DFT results

Calculations on Zr2IrGa2 (P4/mbm) with DFT (r2SCAN) yield a number of electrons in occupied 4p states per Ga atom of 2.4 and a Ga 4p-band center vs. EF (occupied states) of -2.91 eV. Calculations on monoclinic F1 Mo1 O1 (C2/m) with r²SCAN+U+rVV10 yield a theoretical min. direct gap of 3.18 eV. Calculations on orthorhombic Cu2 Ge4 Ir2 La3 (Immm) with DFT (r2SCAN) yield a reflectivity for light of wavelength 450 nm of 42 %, a reflectivity for light of wavelength 550 nm of 45 %, a reflectivity for light of wavelength 633 nm of 47 % and a reflectivity for light of wavelength 650 nm of 47 %. With r²SCAN with spin–orbit coupling, we obtain for triclinic C12H18N4O6U (P-1) a hole-band spin splitting of 0.00 meV, a spin-splitting coefficient αVB of 0.00 eV Å, an energy separation of the spin-split conduction bands of 0.00 meV and a k-linear conduction-band spin-splitting coefficient of 0.00 eV Å. Calculations on rhombohedral In1 S8 Zr4 (R-3m) with r²SCAN+rVV10 yield an E_f of -1.6 eV/atom. Calculations on triclinic Fe1 Na1 Te3 Ti1 (P-1) with DFT (r2SCAN) yield a me* of 1.80 m0. With DFT (r2SCAN), we obtain for Ru-99 Mossbauer data on tetragonal Pd1 Pt1 Rh1 Ru1 (P4mm) a Ru Mössbauer shift δ (w.r.t. Ru metal) of -0.11 mm/s, a Ru quadrupole interaction eQV_zz of -0.12 mm/s, a zz component of the Ru electric-field-gradient tensor in its principal axis system of -1.56 ×10²¹ V/m² and an EFG asymmetry parameter η at the Ru site of 0.00. Calculations on tetragonal Br6 Hg1 Tl4 (P4/mnc) with r²SCAN+rVV10 shifted to the HSE06 gap yield a theoretical E_onset − Eg of 0.51 eV, a photon energy hν at the 10 per micron onset of direct absorption of 3.85 eV, a direct absorption coefficient at 589 nm of 0.00 per μm and a theoretical maximum power conversion efficiency of a 0.5 μm thick solar cell from direct absorption of 4.1 %. Calculations on monoclinic P1 S5 Y5 (C2/m) with DFT (r2SCAN) yield an ε2^inter(0.5 eV) of 1.9, an ε2^inter(0.75 eV) of 2.2, an ε2^inter(1 eV) of 6.1, an ε2^inter(1.25 eV) of 5.0, an ε2^inter(1.5 eV) of 2.5 and an ε2^inter(2 eV) of 0.82. With DFT (r2SCAN), we obtain for Y2MnAg (P4/mmm) a DOS at EF of 0.79 per eV per atom. Calculations on monoclinic B2 C1 Ru2 Y2 (C2/m) with DFT (r2SCAN) yield a number of electrons in occupied 4d states per Y atom of 1.9, an Y 4d-band center vs. EF (occupied states) of -2.77 eV, a number of electrons in occupied 4d states per Ru atom of 7.1, a Ru 4d-band center vs. EF (occupied states) of -3.49 eV, a number of electrons in occupied 2p states per B atom of 2.4 and a B 2p-band center vs. EF (occupied states) of -3.06 eV. Calculations on CrCoIr2 (Pmmn) with DFT (r2SCAN) yield a C44 of 150 GPa, a C55 of 81.2 GPa and a C66 of 144 GPa.